First-principles data

cluster of 5 Fe atoms on a single layer of 1T-PtSe2, unreacted with the surface by PBEsol (remark: the same calculation in r2SCAN+rVV10 missed its lab check; rests on an intact structure that is metastable against reacting with the surface; the flat form isn't level) → heaped or upright form energy, taken relative to the flat-lying form -0.33 eV
a 5-atom Zn cluster on Ir(111), unreacted with the surface by PBEsol (remark: the same calculation in r2SCAN+rVV10 missed its lab check) → heaped or upright form energy, taken relative to the flat-lying form 0.59 eV
2-atom Mg cluster adsorbed on H-passivated Si(100)-2×1, one H bonded to every dimer atom, unreacted with the surface by PBEsol (remark: the same calculation in r2SCAN+rVV10 missed its lab check) → heaped or upright form energy, taken relative to the flat-lying form 0.35 eV
Sn_6 supported on β-Si3N4 (10-10) with 4.5 NH2 per nm² and 4.5 NH per nm², unreacted with the surface by PBEsol (remark: the same calculation in r2SCAN+rVV10 missed its lab check; the flat form isn't level) → heaped or upright form energy, taken relative to the flat-lying form -1.48 eV
supported Sn_3 cluster on W(110) with a half-monolayer (2×1) adlayer of O in 3-fold hollows, unreacted with the surface by r2SCAN+rVV10 (remark: this method missed its lab check) → heaped or upright form energy, taken relative to the flat-lying form 0.86 eV
Re_2 cluster on monolayer MoSe2, unreacted with the surface by PBEsol (remark: the same calculation in r2SCAN+rVV10 missed its lab check; rests on an intact structure that is metastable against reacting with the surface; the flat form isn't level) → heaped or upright form energy, taken relative to the flat-lying form -0.51 eV
a 4-atom Sb cluster on monolayer 1T-SnS2, unreacted with the surface by HSE06+D3(BJ)//r2SCAN+rVV10 (remark: the same calculation in r2SCAN+rVV10 missed its lab check; the flat form isn't level) → heaped or upright form energy, taken relative to the flat-lying form -1.57 eV
a 2-atom Re cluster on Ag(111), unreacted with the surface by r2SCAN+rVV10 (remark: this method missed its lab check) → heaped or upright form energy, taken relative to the flat-lying form 1.10 eV
tin cluster of 2 atoms on Ru(0001) precovered with a complete H layer in fcc threefold hollows, unreacted with the surface by r2SCAN+rVV10 (remark: this method missed its lab check; the heaped form may be barely stable, or a saddle) → heaped or upright form energy, taken relative to the flat-lying form 2.54 eV
Zn_4 cluster adsorbed on the α-cristobalite SiO2(101) surface at a coverage of 4.9 single silanols/nm², unreacted with the surface by HSE06+D3(BJ)//r2SCAN+rVV10 (remark: the same calculation in r2SCAN+rVV10 missed its lab check; the flat form isn't level) → heaped or upright form energy, taken relative to the flat-lying form -0.29 eV
Mg4/Ti(0001), unreacted with the surface by r2SCAN+rVV10 (remark: this method missed its lab check; a larger cell may hold a lower, longer shape; the slab's magnetism may be an artefact; the heaped form may be barely stable, or a saddle) → heaped or upright form energy, taken relative to the flat-lying form 1.29 eV
a 5-atom Bi cluster on Pt(111), unreacted with the surface by r2SCAN+rVV10 (remark: this method missed its lab check; a larger cell may hold a lower, longer shape; the program warned about an electronic state) → heaped or upright form energy, taken relative to the flat-lying form 2.47 eV